With DFT (PBE), we obtain for a neutral Ir-on-W antisite in WIrO4 (I41md) (24-atom cell, from the pure elements) a formation energy E<sub>f</sub> of 2.6 eV.
With r2SCAN meta-GGA, we obtain for a neutral Ge vacancy in Si7Ge (P-43m) (32-atom cell, Si-rich) (remark: doubtful: it includes the strain energy of another functional's geometry) a formation energy E<sub>f</sub> of 4.3 eV.
With r2SCAN meta-GGA, we obtain for a neutral Mg-on-Mn antisite in Li2MgMn3O8 (R-3m) (56-atom cell, from the pure elements) (remark: doubtful: it includes the strain energy of another functional's geometry) a formation energy E<sub>f</sub> of 2.4 eV.
Calculations on a neutral O interstitial in Au (Fm-3m) (27-atom cell, from the pure elements) with DFT (PBEsol) (remark: doubtful) yield a formation energy E<sub>f</sub> of 2.1 eV.
With PET-MAD-S 1.6 (machine-learned potential), we obtain for a neutral S-site vacancy in TaBaS<sub>3</sub> (P6<sub>3</sub>/mmc, #194) (30-atom simulation cell, with respect to the elemental phases) a formation energy E<sub>f</sub> of 3.1 eV.
With MACE-MPA-0 (machine-learned potential), we obtain for a neutral Ga antisite on the In site (next to 4 As) in GaIn<sub>3</sub>As<sub>2</sub>Sb<sub>2</sub> (P-4m2, #115) (32-atom simulation cell, with respect to the elemental phases) a formation energy E<sub>f</sub> of 0.0 eV.
Calculations on a neutral Sb-site vacancy in LaBa<sub>2</sub>SbO<sub>6</sub> (R-3, #148) (40-atom simulation cell, with respect to the elemental phases) with DFT (PBEsol) yield a formation energy E<sub>f</sub> of 12.7 eV.
With r2SCAN meta-GGA, we obtain for a neutral Sn-on-C antisite (site 1 of 3) in SnC (P63mc) (48-atom cell, Sn-rich) a formation energy E<sub>f</sub> of 5.0 eV.
With DFT (PBE), we obtain for a neutral Hf-site vacancy in anatase HfO<sub>2</sub> (O-rich limit, 30-atom supercell) (remark: doubtful) a formation energy E<sub>f</sub> of 7.0 eV.
Calculations on a neutral Pt-site vacancy (site 1 of 2) in NiPd<sub>2</sub>PtSi<sub>4</sub> (Pm, #6) (32-atom simulation cell, with respect to the elemental phases) with PET-OMAD-S (machine-learned potential) yield a formation energy E<sub>f</sub> of 2.4 eV.
With DFT (PBEsol), we obtain for a neutral Cd-site vacancy in spinel Ga<sub>2</sub>CdO<sub>4</sub> (Fd-3m, #227) (28-atom simulation cell, with respect to the elemental phases) a formation energy E<sub>f</sub> of 5.5 eV.
With SCAN, we obtain for a neutral Al antisite on the In site in InAl<sub>3</sub>N<sub>4</sub> (P-43m, #215) (32-atom simulation cell, with respect to the elemental phases) (remark: doubtful: it includes the strain energy of another functional's geometry) a formation energy E<sub>f</sub> of -3.5 eV.